Formula; Method; Remark; Result
glassy SbTe (atomic ratio Sb:Te = 52:48); r2SCAN+rVV10; a learned potential made the glass; "density 5.992 g/cm³; Young's modulus 23.6 GPa; mean coordination 2.79; mean bond length 2.909 Å; formation energy 0.0300 eV/atom"
glassy Hf–Ti–La–O (21.6 at.% Hf, 6.9 at.% Ti, 5.8 at.% La and 65.7 at.% O); r2SCAN+rVV10; a learned potential made the glass; "density 7.778 g/cm³; Young's modulus 124 GPa; mean coordination of the cations 6.37; mean bond length 2.161 Å; formation energy -3.66 eV/atom"
glassy Hf–Mg–O–N (24.2 at.% Hf, 16.1 at.% Mg, 50.1 at.% O and 9.6 at.% N); r2SCAN+rVV10; a learned potential made the glass; "density 7.702 g/cm³; Young's modulus 147 GPa; mean coordination of the cations 5.58; mean bond length 2.085 Å; formation energy -3.12 eV/atom"
glassy Al–La–O (30.4 at.% Al, 9.6 at.% La and 60 at.% O); r2SCAN+rVV10; a learned potential made the glass; "density 4.124 g/cm³; Young's modulus 115 GPa; mean coordination of the cations 5.08; mean bond length 2.043 Å; formation energy -3.37 eV/atom"
glassy SbSe (atomic ratio Sb:Se = 53:47); r2SCAN+rVV10; a learned potential made the glass; "density 5.519 g/cm³; Young's modulus 22.5 GPa; mean coordination 2.66; mean bond length 2.722 Å; formation energy -0.109 eV/atom"
amorphous Zr53Al47 oxynitride with 10% N; r2SCAN+rVV10; a learned potential made the glass; "density 4.627 g/cm³; Young's modulus 156 GPa; mean coordination of the cations 5.52; mean bond length 2.015 Å; formation energy -3.25 eV/atom"
glassy Y–Zr–Hf–O (15.4 at.% Y, 15.4 at.% Zr, 5 at.% Hf and 64.1 at.% O); r2SCAN+rVV10; a learned potential made the glass; "density 5.977 g/cm³; Young's modulus 134 GPa; mean coordination of the cations 6.47; mean bond length 2.207 Å; formation energy -3.77 eV/atom"
glassy GeTeSe (atomic ratio Ge:Te:Se = 20:68:12); r2SCAN+rVV10; a learned potential made the glass; "density 5.302 g/cm³; Young's modulus 19.2 GPa; mean coordination 2.50; mean bond length 2.657 Å; formation energy 0.0348 eV/atom"
glassy Si–Al–Ca–O (28 at.% Si, 4.2 at.% Al, 2.8 at.% Ca and 65 at.% O); r2SCAN+rVV10; a learned potential made the glass; "density 2.351 g/cm³; Young's modulus 70.4 GPa; mean coordination of the cations 4.16; mean bond length 1.732 Å; formation energy -3.02 eV/atom"
glassy Sn–In–O (26.1 at.% Sn, 8.7 at.% In and 65.2 at.% O); r2SCAN+rVV10; a learned potential made the glass; "density 6.776 g/cm³; Young's modulus 127 GPa; mean coordination of the cations 5.88; mean bond length 2.089 Å; formation energy -1.76 eV/atom"
glassy Sn–In–Si–O (27.2 at.% Sn, 4.1 at.% In, 2.7 at.% Si and 66 at.% O); r2SCAN+rVV10; a learned potential made the glass; "density 6.252 g/cm³; Young's modulus 116 GPa; mean coordination of the cations 5.76; mean bond length 2.058 Å; formation energy -1.84 eV/atom"
amorphous Hf58Si30Al12 oxynitride with 43% N; r2SCAN+rVV10; a learned potential made the glass; "density 7.269 g/cm³; Young's modulus 157 GPa; mean coordination of the cations 5.18; mean bond length 2.002 Å; formation energy -2.55 eV/atom"
melt-quenched amorphous NiFeSiB (atomic ratio Ni:Fe:Si:B = 36:33:17:14); r2SCAN; a learned potential made the glass; "density 7.241 g/cm³; mean coordination 11.9; mean bond length 2.451 Å; formation energy -0.159 eV/atom"
glassy Hf–Si–Al–O (21.3 at.% Hf, 6.9 at.% Si, 6.2 at.% Al and 65.6 at.% O); r2SCAN+rVV10; a learned potential made the glass; "density 7.089 g/cm³; Young's modulus 133 GPa; mean coordination of the cations 5.59; mean bond length 1.995 Å; formation energy -3.47 eV/atom"
glassy Al–Zr–Ti–O (28.6 at.% Al, 7.6 at.% Zr, 1.9 at.% Ti and 61.9 at.% O); r2SCAN+rVV10; a learned potential made the glass; "density 3.776 g/cm³; Young's modulus 152 GPa; mean coordination of the cations 5.01; mean bond length 1.897 Å; formation energy -3.32 eV/atom"
melt-quenched amorphous FeAlYB (atomic ratio Fe:Al:Y:B = 65:16:6:13); r2SCAN; a learned potential made the glass; "density 6.283 g/cm³; mean coordination 12.0; mean bond length 2.592 Å; formation energy -0.0410 eV/atom"
glassy SbTeSe (atomic ratio Sb:Te:Se = 25:30:45); a learned potential; -; "density 5.385 g/cm³; number density 31.11 atoms/nm³"
amorphous Pb31Ti29Bi21La19 oxide; r2SCAN+rVV10; a learned potential made the glass; "density 6.949 g/cm³; Young's modulus 52.6 GPa; mean coordination of the cations 5.26; mean bond length 2.256 Å; formation energy -2.47 eV/atom"
glassy Si–Al–Y–O–N (24.4 at.% Si, 10.9 at.% Al, 2.3 at.% Y, 49.9 at.% O and 12.5 at.% N); a learned potential; -; "density 2.742 g/cm³; number density 76.65 atoms/nm³; mean coordination of the cations 4.205"
glassy Zr–Ti–Y–O (16.6 at.% Zr, 13.6 at.% Ti, 3.7 at.% Y and 66 at.% O); r2SCAN+rVV10; a learned potential made the glass; "density 4.934 g/cm³; Young's modulus 133 GPa; mean coordination of the cations 6.33; mean bond length 2.095 Å; formation energy -3.56 eV/atom"
glassy Ta–Nb–Ti–Si–O (11.9 at.% Ta, 9 at.% Nb, 6.9 at.% Ti, 2.1 at.% Si and 70.1 at.% O); r2SCAN+rVV10; a learned potential made the glass; "density 5.487 g/cm³; Young's modulus 85.1 GPa; mean coordination of the cations 5.48; mean bond length 1.932 Å; formation energy -3.01 eV/atom"
amorphous Si38Te32Se30; r2SCAN+rVV10; a learned potential made the glass; "density 3.773 g/cm³; Young's modulus 16.7 GPa; mean coordination 2.76; mean bond length 2.412 Å; formation energy -0.161 eV/atom"
glassy Sn–Al–Ga–Zn–O (22.3 at.% Sn, 9 at.% Al, 2.9 at.% Ga, 1.8 at.% Zn and 64.1 at.% O); r2SCAN+rVV10; a learned potential made the glass; "density 5.815 g/cm³; Young's modulus 134 GPa; mean coordination of the cations 5.47; mean bond length 2.001 Å; formation energy -2.07 eV/atom"
amorphous Hf51Al34Si15 oxide; r2SCAN+rVV10; a learned potential made the glass; "density 6.601 g/cm³; Young's modulus 143 GPa; mean coordination of the cations 5.43; mean bond length 1.971 Å; formation energy -3.43 eV/atom"
glassy Hf–Ti–Y–O (18.3 at.% Hf, 11.9 at.% Ti, 3.7 at.% Y and 66 at.% O); r2SCAN+rVV10; a learned potential made the glass; "density 7.203 g/cm³; Young's modulus 131 GPa; mean coordination of the cations 6.28; mean bond length 2.087 Å; formation energy -3.60 eV/atom"
glassy Si–B–P–O (19.5 at.% Si, 7.7 at.% B, 6.4 at.% P and 66.4 at.% O); r2SCAN+rVV10; a learned potential made the glass; "density 2.207 g/cm³; Young's modulus 46.7 GPa; mean coordination of the cations 3.81; mean bond length 1.560 Å; formation energy -2.71 eV/atom"
glassy Sn–In–Zn–O (23.5 at.% Sn, 8.7 at.% In, 4 at.% Zn and 63.9 at.% O); r2SCAN+rVV10; a learned potential made the glass; "density 6.579 g/cm³; Young's modulus 118 GPa; mean coordination of the cations 5.72; mean bond length 2.085 Å; formation energy -1.74 eV/atom"
glassy Al–Ti–Ta–Zr–O (27.8 at.% Al, 4.9 at.% Ti, 2.6 at.% Ta, 2.3 at.% Zr and 62.5 at.% O); r2SCAN+rVV10; a learned potential made the glass; "density 4.004 g/cm³; Young's modulus 146 GPa; mean coordination of the cations 4.95; mean bond length 1.870 Å; formation energy -3.24 eV/atom"
glassy Sn–Al–In–O (16.2 at.% Sn, 12.9 at.% Al, 7.7 at.% In and 63.2 at.% O); r2SCAN+rVV10; a learned potential made the glass; "density 5.606 g/cm³; Young's modulus 130 GPa; mean coordination of the cations 5.39; mean bond length 2.013 Å; formation energy -2.22 eV/atom"
glassy Si–Ta–O (25.4 at.% Si, 6.8 at.% Ta and 67.8 at.% O); a learned potential; -; "density 3.210 g/cm³; number density 63.97 atoms/nm³; mean coordination of the cations 4.226"
glassy Sn–Zn–O (23.4 at.% Sn, 14.9 at.% Zn and 61.7 at.% O); r2SCAN+rVV10; a learned potential made the glass; "density 6.366 g/cm³; Young's modulus 119 GPa; mean coordination of the cations 5.39; mean bond length 2.049 Å; formation energy -1.70 eV/atom"
glassy Ti–Zr–Hf–O (16.7 at.% Ti, 10.7 at.% Zr, 6 at.% Hf and 66.7 at.% O); r2SCAN+rVV10; a learned potential made the glass; "density 5.442 g/cm³; Young's modulus 127 GPa; mean coordination of the cations 6.12; mean bond length 2.040 Å; formation energy -3.49 eV/atom"